First-principles data

Calculations on the gas-phase dissociative ionization e⁻ + OsMe3 → OsMe2 + CH3⁺ + 2 e⁻ with r²SCAN-D4//ωB97X-D3(BJ) (remark: not checked against measurements) yield a 0 K thermochemical limit for the reaction of 12.74 eV.
With r²SCAN+rVV10, we obtain for Mn_4 cluster on low-cristobalite SiO2(101) with 4.9 single silanol groups per square nanometre (minimum-energy configuration found, non-reacted with the surface) (remark: this method missed its lab check; rests on an intact structure that is metastable against reacting with the surface; its magnetic state differs between methods) an E_b/n relative to isolated adatoms (positive = attractive) of 0.87 eV, an energy required to detach a single atom from the cluster onto the bare surface as an isolated adatom of 1.76 eV, an E_bind per atom, free-atom reference (positive = stable) of 1.30 eV and an energy to split into supported clusters of 2 and 2 atoms of 2.38 eV.
Calculations on the reaction MoO2Cl2 → MoO2Cl* + Cl* at a full inhibitor layer of acetic acid (bound by AcOH → C2H3O2* + ½ H2; 6.7 per nm²) on clean (111) facet of Cu (cell footprint 1.48 nm²) with r²SCAN+rVV10 (remark: not checked against measurements; from a constrained structure, not a true saddle; the inhibitors move aside, over an unknown barrier; the top may be a constrained point on the way into the layer) yield a transition-state energy relative to the separated reactants of -0.05 eV and a shift of the transition-state energy by the inhibitor, inhibited less uninhibited surface, each at its best site of 1.31 eV.
Calculations on a Li atom occupying a W lattice site in tungsten monocarbide (P-6m2, #187) with RPBE on r²SCAN geometries (remark: not checked against measurements) yield a Li impurity formation energy, referenced to bulk Li and bulk W of 4.04 eV.
With rev-vdW-DF2, we obtain for the formation of MoO(NH)Cl2* and Cl* from MoO(NH)Cl3* on the Mo/N-terminated β-Mo2N(001) slab (remark: this method puts whole depositions too far uphill) a Δ_rE for separately adsorbed species of -0.94 eV.
With B3LYP-D4/C-PCM, we obtain for the third transition state in the aqueous cleavage of the Si-H bond of Si(OSiH3)3-H (a cluster model of silicon's native oxide) by H2F3⁻ (3 further explicit waters, etchant at 1 mol/L, associative path; at this point: Si-H breaks and 3 H transfers) a Si–H distance to the leaving group of 1.752 Å and an imaginary frequency magnitude of 541 cm-1.
With DD-r²SCAN, we obtain for a W atom occupying a Ga lattice site in indium gallium zinc oxide (P2/m, #10) (cation-ordered cell, M = 0 μB at charge +3, M = 1 μB at charge +2) (remark: such values missed their lab check) a lattice relaxation energy in charge state +3, starting from the relaxed structure of charge state +2 of 1.13 eV, a Huang-Rhys parameter for charge state +3, from the relaxed geometry of charge state +2 of 28, an effective phonon energy ħΩ in charge state +3, along the +3/+2 configuration coordinate of 36 meV, a lattice relaxation energy in charge state +2, starting from the relaxed structure of charge state +3 of 1.15 eV, a Huang-Rhys parameter for charge state +2, from the relaxed geometry of charge state +3 of 29 and an effective phonon energy ħΩ in charge state +2, along the +3/+2 configuration coordinate of 35 meV.
Calculations on an O atom (neighbours Ga at 1.88 Å (which has 4 O), Ga at 1.88 Å (4 O), In at 2.16 Å (5 O); 2.19 Å from the defect) at an O vacancy (charge +1; the missing O was bonded to 1 In and 2 Ga; nearest metals Ga at 1.8 Å, Ga at 1.9 Å, In at 2.2 Å, Ga at 3.0 Å and Ga at 3.2 Å) in amorphous InGaZnO_x (In/Ga/Zn molar ratio 1/4/1) with DFT-r2SCAN (remark: a learned potential made the glass; this form is never the stable one in HSE06) yield a s-projected atomic spin population (PAW sphere) of 0.008 electrons and a l = 1 projected spin population in the atom's PAW augmentation sphere of 0.096 electrons.
With DFT-HSE06, we obtain for a Si vacancy near the interface of SiO2 on the (0001) and (000-1) faces of 4H-SiC (within the 4H-SiC layer, 6.4 Å from its C-polar (000-1) face adjoining SiO2 at interface 2, site bonded to 4 C) (remark: one site in one model; this method missed its lab check) a C-13 Fermi-contact coupling constant of the atom with the highest spin density, charge state -1 of 44.3 MHz.
Calculations on an N DB with three Ga back bonds near the Si3N4/GaN interfaces on the polar faces (0.9 Å into the GaN from interface 2, the N face, (000-1), of GaN against Si3N4, total charge 0, reaction: N-H → bare N + H on a nearby anion) with RPBE (remark: one path at one site in one model; not checked against measurements) yield a forward reaction barrier of 0.34 eV, an energy of the transition state relative to the final state of 0.22 eV and a reaction energy of 0.13 eV.
Calculations on an ordered monolayer of the thiol C11H24OS (R-SH → RS* + ½ H2, R = 11-hydroxyundecyl) on bare Ru(0001) (5.29 molecules per nm², 1 per cell) with optB88-vdW on rev-vdW-DF2 geometries (remark: not checked against measurements) yield a grafting energy per molecule from the vapour onto the ungrafted surface (favourable when negative) of -3.29 eV.
With HSE06 on r²SCAN+rVV10 geometries, we obtain for w-GaN:Y with Y at 16.7% of cation sites ((0001) film under -3% biaxial strain, one quasirandom Ga40Y8N48 supercell, lowest of the unconstrained polarization-reversal paths found, 48 f.u. reversed) (remark: not checked against measurements) an activation barrier for ferroelectric switching of 90.4 meV per formula unit.
Calculations on interstitial H in zinc-blende GaP (F-43m) (charge +1, no free-carrier scattering, 1e20 defects/cm³) with HSE06 (partly with r²SCAN force constants) + T-matrix and Boltzmann transport (remark: the same calculation in r2SCAN missed its lab check on dopants that give free carriers; the defect's scattering is probably a little low; rough, as an atom is too loosely held to be harmonic) yield an avg. phonon-defect relaxation rate 1/τ_def (f = 0.5 THz) of 0.056 ns⁻¹, an avg. phonon-defect relaxation rate 1/τ_def (f = 1 THz) of 1.4 ns⁻¹, an avg. phonon-defect relaxation rate 1/τ_def (f = 1.5 THz) of 19 ns⁻¹, an avg. phonon-defect relaxation rate 1/τ_def (f = 2 THz) of 160 ns⁻¹ and an avg. phonon-defect relaxation rate 1/τ_def (f = 3 THz) of 48 ns⁻¹.
With LDA on rescaled PBEsol geometries, we obtain for the close-packed B-type step (triangular microfacet) on the (111) surface of cobalt disilicide (fluorite phase, monolayer step from vicinal (221), unreconstructed 10.8 Å terraces topped by an intact Si-Co-Si triple layer, edge termination ranked second in stability by PBEsol at the middle of the chemical potential range, its most undercoordinated atom Si with 4 neighbors, 1 extra Si per repeat unit beyond bulk and terraces) (remark: the same calculation in r2SCAN+rVV10 missed its lab check) a step formation energy per period at chemical potentials midway between the elemental limits of 1251 meV, a step energy per unit length at chemical potentials midway between the pure-element limits of 334.7 meV/Å, a step formation energy per period in the Co-rich limit (μ_Co of pure Co) of 1713 meV and a step formation energy per period in the Si-rich limit (μ_Si of pure Si) of 790 meV.
With harmonic transition-state theory on RPBE//rev-vdW-DF2, we obtain for the OH(a) → H(a) + O(a) dissociation step on the Al-terminated (001) facet of θ-CuAl2 a 200 °C forward rate constant, log10(k/s⁻¹) of 6.2, a 300 °C forward rate constant, log10(k/s⁻¹) of 7.3, a 400 °C forward rate constant, log10(k/s⁻¹) of 8.2 and a log₁₀(k_−1/s⁻¹), reverse step, per site with θ = 1 for each reacting adsorbate, T = 300 °C of 0.6.
Calculations on an isolated pair of neutral Si and Br atoms (lowest electronic state found, head-on collision, by centre-of-mass energy) with scalar-relativistic PBE0 (remark: not checked against measurements) yield a turning-point distance for a collision energy of 1 eV of 1.677 Å, a turning-point distance for a collision energy of 3 eV of 1.614 Å, a turning-point distance for a collision energy of 10 eV of 1.470 Å, a turning-point distance for a collision energy of 30 eV of 1.267 Å, a turning-point distance for a collision energy of 100 eV of 0.979 Å and a turning-point distance for a collision energy of 300 eV of 0.722 Å.
With CCSD(T)//PBE0-D3(BJ), we obtain for the gas-phase reaction IrCl(PF3)2 → IrCl(PF3) + PF3 (remark: not checked against measurements; spin-orbit coupling is treated only roughly) a BDE at 298 K of 279.1 kJ mol⁻¹.
Calculations on B trapped at a vacancy of Co in CoAl (Pm-3m) (B next to 8 Al and 6 Co, including the vacancy's formation, B taken from α-rhombohedral B, removed Co referred to the pure element) with RPBE on rescaled r²SCAN geometries (remark: not checked against measurements; run without spin, though r2SCAN would give the crystal moments) yield an E_sol (no ZPE) of 2.90 eV.
With HISS, we obtain for near-interface oxygen vacancy in a-Al2O3/a-InGaZnO4 (d = 3.9 Å from interface 2 into a-InGaZnO4, first shell 3 Ga / 1 Zn, E_F = E_V (a-InGaZnO4), μ ref. O2 molecule) (remark: one site in one model; not converged with the cell's size; an unsure charge correction; a lower structure may be missing; not checked against measurements) an E_form(q = +2) of -3.18 eV.
Calculations on Ge–O bond cleavage in GeF3-OSiH3 (a cluster model of SiGe oxide) by HF and H3O⁺ in aqueous solution (1 M pre-complexed etchant, +3 explicit H2O, associative route) with PBE0-D3(BJ)/SMD//B3LYP-D4 (remark: this method missed its lab check; no saddle was found, so a constrained structure stands in for it; in ωB97M-V/SMD it lies below a neighboring minimum, so is no barrier from that side) yield a G(TS1) − G(separated reactants) for Ge–F bond formation with H transfer at 25 °C of 34.8 kJ mol⁻¹.
With r²SCAN on r²SCAN+rVV10 geometries, we obtain for the adsorbed product of the step N2H4 → NH2* + NH2* (N2H4 dissociates at its N-N bond) on uncovered (111) face of iridium (coverage 0.98 × 10¹⁴ cm⁻²) (remark: the product may have lower forms) a Φ_(surface+adsorbate) of 4.36 eV.
Calculations on substitutional Co on the Hf site in freestanding 1T-HfS2 monolayer with DFT-HSE06 yield an equilibrium charge state at midgap of -1 e, a q_max (stable charge states) of 1 e and a q_min (stable charge states) of -2 e.
Calculations on atomic Cl adsorbed on bare tetragonal SrTiO3(001), SrO-ended (coverage of 0.83 × 10¹⁴ cm⁻²) with rev-vdW-DF2//r²SCAN+rVV10 (remark: not checked against measurements; the real surface's reconstruction is left out) yield a binding energy to the surface (negative if bound) of -2.30 eV and an adsorption energy referenced to half a gas-phase Cl2 molecule of -0.89 eV.
With DFT-r2SCAN, we obtain for Bi3Se4 (R-3m) (r2SCAN structure) (remark: without dispersion, so weakly bound layers or chains may lie too far apart) a mean Fermi velocity v_F of 5.76 ×10⁵ m/s.
Calculations on one Y atom on free-standing graphene with a divacancy rebuilt as three pentagons and three heptagons (where it lands) with r²SCAN+rVV10 (remark: this method missed its lab check; an electronic state is unsure) yield an out-of-plane distance from the center plane of the sheet of 1.79 Å.
Calculations on the reaction C2H3O2* + H2 → AcOH + H* at a full inhibitor layer of acetic acid (bound by AcOH + OH* → C2H3O2* + H2O; 4.5 per nm²) on hydroxylated m-ZrO2(-111) slab carrying 4.5 bridging OH per nm² (10 Pa gas pressure, 1.33 nm² cell) with transition-state theory on rev-vdW-DF2//r²SCAN+rVV10 (remark: r2SCAN+rVV10 missed its lab check on layers' densities and losses; an unconfirmed saddle; the loss may only thin the layer; with estimated vibrations) yield a log10(net TOF / s⁻¹) at 150 °C, without competing reactions of -18.0, a log10(net TOF / s⁻¹) at 250 °C, without competing reactions of -13.1, a log10(net TOF / s⁻¹) at 350 °C, without competing reactions of -9.8 and a log10(net TOF / s⁻¹) at 450 °C, without competing reactions of -7.4.
Calculations on cleavage through a sheet of interstitial H in the (111) plane of Ge (Fd-3m) (3.58 H per nm² or 1 per 2 primitive cells of the plane, neutral cell, cut between atomic planes 2.46 Å apart) with DFT-r2SCAN yield a maximum local magnetic moment at a rigid opening of 0.25 Å of 0.15 Bohr magnetons, a maximum local magnetic moment at a rigid opening of 0.45 Å of 0.19 Bohr magnetons, a maximum local magnetic moment at a rigid opening of 0.65 Å of 0.21 Bohr magnetons, a maximum local magnetic moment at a rigid opening of 0.9 Å of 0.23 Bohr magnetons, a maximum local magnetic moment at a rigid opening of 1.4 Å of 0.24 Bohr magnetons and a maximum local magnetic moment at a rigid opening of 2.2 Å of 0.25 Bohr magnetons.
With DFT (LDA), we obtain for calcium- and titanium-codoped wurtzite GaN, with 25% and 25% of cation sites occupied, respectively (cell and ions relaxed to zero stress, one Ga24Ca12Ti12N48 SQS cell, single ferroelectric domain) (remark: the same calculation in r2SCAN+rVV10 missed its lab check) a d33 of 17.4 pm/V, a d31 of -7.0 pm/V, a d15 of -4.6 pm/V and a film piezoelectric modulus d33,f under substrate clamping, along c of 8.71 pm/V.
With harmonic transition-state theory on r²SCAN+rVV10//rev-vdW-DF2, we obtain for the reaction Sc(CH3NC(CH3)NCH2)* → Sc* + CH3NC(CH3)NCH2* on Al/Sc-terminated Al3Sc(111) precovered with 12.1 N per nm² (1.16 nm² of surface per periodic cell) (remark: the same calculation in rev-vdW-DF2 missed its lab check on clean surfaces' barriers; the surface itself rearranges; the layer rearranges into a lower form than its reference; the layer has a lower arrangement that the search missed; counts from the reactant's rearranged layer; the top may be too high, as its layer is in a higher form than the reactant's; may include a further rebuilding of the surface; only an estimate, as no saddle converged) a 200 °C forward rate constant, log10(k/s⁻¹) of -5.9, a 300 °C forward rate constant, log10(k/s⁻¹) of -2.5 and a 400 °C forward rate constant, log10(k/s⁻¹) of -0.2.
With rev-vdW-DF2, we obtain for Cl-precovered Mo(110) (8.9 Cl per nm²) with adsorbed H2 (1.12 nm² of surface per periodic cell) a length of the H–H bond in the adsorbed state of 0.75 Å.
Calculations on the isolated neutral Na–Al diatomic system (lowest state found, E(AB) − E(A) − E(B)) with scalar-relativistic LDA (remark: not checked against measurements) yield an interaction energy at a separation of 1.4 Å of 8.496 eV, an interaction energy at a separation of 1.5 Å of 6.327 eV, an interaction energy at a separation of 1.6 Å of 4.728 eV, an interaction energy at a separation of 1.8 Å of 2.574 eV, an interaction energy at a separation of 2 Å of 1.119 eV and an interaction energy at a separation of 2.2 Å of 0.163 eV.
Calculations on the gas-phase ion-pair formation e⁻ + GaMe2(OEt) → GaMe2⁺ + OEt⁻ + e⁻ with ωB97M-V//ωB97X-D3(BJ) (remark: not checked against measurements) yield a 0 K thermochemical limit for the reaction of 8.34 eV.